DFT results

rev-vdW-DF2 predicts that the surface reaction TiH(NH)F_ads → TiH(NH)_ads + F_ads on TiN(100), N/Ti termination (remark: this method puts whole depositions too far uphill) has a reaction energy relative to isolated adsorbed species, without coadsorbate interactions of 1.28 eV.